the reaction Ir(C2H4)* → Ir* + C2H4* on Ir(100); harmonic transition-state theory on RPBE//rev-vdW-DF2 (remark: an earlier saddle may be higher); log₁₀ of the forward rate constant kf (s⁻¹) at 200 °C 1.7; log₁₀ of the forward rate constant kf (s⁻¹) at 300 °C 3.6; log₁₀ of the forward rate constant kf (s⁻¹) at 400 °C 4.8; 300 °C reverse rate constant per site at unit coverages, log10(k/s⁻¹) 8.5
reaction Ni(acac)2* → Ni(CH3C(O)CHC(CH2)O)(acac)* + H* on Al-terminated NiAl(100), acac: acetylacetonate; harmonic transition-state theory on rev-vdW-DF2 (remark: this method missed its lab check on barriers); log₁₀ of the forward rate constant kf (s⁻¹) at 200 °C 5.4; log₁₀ of the forward rate constant kf (s⁻¹) at 300 °C 6.7; log₁₀ of the forward rate constant kf (s⁻¹) at 400 °C 7.6; 300 °C reverse rate constant per site at unit coverages, log10(k/s⁻¹) 1.3; common logarithm of the reaction probability per molecule striking the surface from the gas at 300 °C 0.0
breakup of surface-bound HCOOH into adsorbed HCO and OH fragments on the (0001) face of ruthenium already carrying 2.9 PF3 per square nanometer, cell cross-section 1.02 nm^2; harmonic transition-state theory on r2SCAN+rVV10//rev-vdW-DF2 (remark: the same calculation in rev-vdW-DF2 missed its lab check on clean surfaces' barriers); log₁₀ of the forward rate constant kf (s⁻¹) at 200 °C 8.5; log₁₀ of the forward rate constant kf (s⁻¹) at 300 °C 9.1; log₁₀ of the forward rate constant kf (s⁻¹) at 400 °C 9.6; 300 °C reverse rate constant per site at unit coverages, log10(k/s⁻¹) 4.4
AlH3(N(CH3)3)* dissociation to AlH3* and N(CH3)3* on a rhodium (111) surface precovered with 9.9 F nm⁻², cell cross-section 1.01 nm^2; harmonic transition-state theory on optB88-vdW//rev-vdW-DF2 (remark: the same calculation in rev-vdW-DF2 missed its lab check on clean surfaces' barriers; an adsorbed state may be short-lived; it may split as it lands; may be too fast, as any rise to the separated fragments isn't counted); log₁₀ of the forward rate constant kf (s⁻¹) at 200 °C -9.2; log₁₀ of the forward rate constant kf (s⁻¹) at 300 °C -5.2; log₁₀ of the forward rate constant kf (s⁻¹) at 400 °C -2.3
bond-breaking step MoO2Cl2* → MoOCl2* + O* on silicon-precovered molybdenum (321), 5.4 Si nm⁻², cell cross-section 1.11 nm^2; harmonic transition-state theory on r2SCAN+rVV10//rev-vdW-DF2 (remark: the same calculation in rev-vdW-DF2 missed its lab check on clean surfaces' barriers; it may split as it lands; may be too fast, as any rise to the separated fragments isn't counted); log₁₀ of the forward rate constant kf (s⁻¹) at 200 °C 8.0; log₁₀ of the forward rate constant kf (s⁻¹) at 300 °C 8.8; log₁₀ of the forward rate constant kf (s⁻¹) at 400 °C 9.3
the reaction HCN* → CN* + H* on Al/Ru-terminated RuAl(110); harmonic transition-state theory on r2SCAN+rVV10//rev-vdW-DF2 (remark: the same calculation in rev-vdW-DF2 missed its lab check on barriers; the slab's lower magnetic state isn't used); log₁₀ of the forward rate constant kf (s⁻¹) at 200 °C 4.1; log₁₀ of the forward rate constant kf (s⁻¹) at 300 °C 5.8; log₁₀ of the forward rate constant kf (s⁻¹) at 400 °C 7.1; 300 °C reverse rate constant per site at unit coverages, log10(k/s⁻¹) 5.0; common logarithm of the reaction probability per molecule striking the surface from the gas at 300 °C 0.0
cyclo[CH(SiI2)CHCHCHCH]* + * → cyclo[CH(SiI)CHCHCHCH]* + I* on Ni/Si-terminated NiSi(010), Miller indices referred to axes with b < a < c; harmonic transition-state theory on rev-vdW-DF2 (remark: this method missed its lab check on barriers; a bond is so stretched that an adsorbate may be little more than its pieces); log₁₀ of the forward rate constant kf (s⁻¹) at 200 °C 11.3; log₁₀ of the forward rate constant kf (s⁻¹) at 300 °C 11.5; log₁₀ of the forward rate constant kf (s⁻¹) at 400 °C 11.6